{"formula": "trigonal potassium alanate", "sg": "P3221", "case": "metal: K, role: anode, start: crystal", "xc": "r2SCAN meta-GGA", "potassium storage capacity with a lower cutoff voltage of 0.05 V [mAh/g]": 1402, "ΔV/V0 after K uptake to a lower cutoff of 0.05 V [%]": 93}
{"formula": "monoclinic Rb3K7S5", "sg": "C2", "case": "metal: K, role: anode, start: crystal", "xc": "r2SCAN meta-GGA", "potassium storage capacity with a lower cutoff voltage of 0.05 V [mAh/g]": 116, "ΔV/V0 after K uptake to a lower cutoff of 0.05 V [%]": 48}